| formula | space group | case | method | remark | calculated band gap [eV] |
|---|---|---|---|---|---|
| tetragonal Cr4 Ir1 Rh1 Si2 | P-4m2, No. 115 | - | PBEsol | doubtful | 0.0 |
| KTlI2 | R-3m | at 6 GPa | HSE06 | - | 3.5 |
| ilmenite-type ZnGeO3 | R-3 | - | PBEsol | - | 2.3 |
| triclinic Al2 Ga2 Se1 Te5 | P1, No. 1 | - | PBEsol | - | 0.7 |
| tetragonal Ca2 Cs1 P2 Rb1 | P4mm, No. 99 | - | DD-r²SCANH | - | 2.8 |
| La3ScPt4 | P4/mmm | on the lattice of Ca3ScPt4 | HSE03 | - | 0.0 |
| MnPt7Si2 | I4/mmm | -3% uniaxial strain along [001] | PBEsol | - | 0.0 |
| monoclinic Ca1 O2 Zn1 | P21/m, No. 11 | at 2 GPa | OFR2 | - | 2.1 |
| tetragonal Al4 Ba2 Ga3 Ge1 | P-4m2, No. 115 | +1.5% biaxial strain in the (001) plane | r2SCAN | - | 0.0 |
| MgHg5SeTe5 | P3m1 | -1.5% uniaxial strain along [1-100] | HSE06 | - | 0.2 |
| tetragonal In4 Li1 Y5 | P4/mmm, No. 123 | at 4 GPa | HSE06 | - | 0.0 |
| Mg4SeSTe2 | Ama2 | - | evGW@r²SCAN | - | 3.7 |
| monoclinic C8H10 | P21/c, No. 14 | at 2 GPa | rVV10 | - | 3.9 |
| rhombohedral cesium hexafluorouranate(V) (CsUF6) | R-3, No. 148 | - | HSE06 | - | 4.4 |
| monoclinic C1 N1 S2 Y4 | P2/m, No. 10 | +1.6% biaxial strain in the (001) plane, other dimensions held | PBEsol | - | 0.0 |
| Sr2MnWO6 | P21/c | - | HSE06 | not the ground state | 2.5 |